Simulation summary

Calculations on CaLaSn$_2$ [Amm2, orthorhombic] with r²SCAN, for its lowest face yield a surface formation energy per unit area of 0.56 J/m2 and a Φ of 2.44 eV.
Calculations on Sc4Ge3 [I-43d] with r²SCAN, for its lowest face yield a surface formation energy per unit area of 1.40 J/m2 and a Φ of 3.67 eV.
With r²SCAN+rVV10, for its lowest face, we obtain for Cu2CdGeTe4 [I-42m] a surface formation energy per unit area of 0.45 J/m2 and a surface IP of 4.83 eV.
With r²SCAN, for its lowest face, we obtain for MnNi$_6$Zn [P4/mmm, tetragonal] a surface formation energy per unit area of 2.00 J/m2 and a Φ of 4.75 eV.
With r²SCAN, for its lowest face, we obtain for TiNbN2 [P4/mmm] a surface formation energy per unit area of 1.30 J/m2 and a Φ of 2.91 eV.
Calculations on TaW [Cmmm] with r²SCAN, for its lowest face yield a surface formation energy per unit area of 2.95 J/m2 and a Φ of 4.87 eV.
Calculations on YGeO [P4/nmm] with r²SCAN, for its lowest face yield a surface formation energy per unit area of 0.76 J/m2 and a Φ of 3.79 eV.
With r²SCAN, for its lowest face, we obtain for La$_2$NiZn [P2$_1$/m, monoclinic] a surface formation energy per unit area of 0.63 J/m2 and a Φ of 2.62 eV.
Calculations on ScTaGe [P4/nmm, tetragonal] with r²SCAN+rVV10, for its lowest face yield a surface formation energy per unit area of 1.31 J/m2 and a Φ of 2.69 eV.
When Nb3B2 (P4/mbm) is measured, the work function is 3.37 eV (298 K). With r²SCAN, for its lowest face, we obtain for Nb$_3$B$_2$ [P4/mbm, tetragonal] a surface formation energy per unit area of 2.95 J/m2 and a Φ of 4.20 eV.
Calculations on ZrTa$_3$C$_4$ [I4/mmm, tetragonal] with r²SCAN, for its lowest face yield a surface formation energy per unit area of 1.68 J/m2 and a Φ of 3.42 eV.
With r²SCAN, for its lowest face, we obtain for Dy$_4$S$_3$Br [P6$_3$/mmc, hexagonal] a surface formation energy per unit area of 0.11 J/m2 and a Φ of 3.75 eV.
Calculations on Zr$_2$CuSb$_3$ [P$\bar{4}$m2, tetragonal] with r²SCAN, for its lowest face yield a surface formation energy per unit area of 0.68 J/m2 and a Φ of 4.66 eV.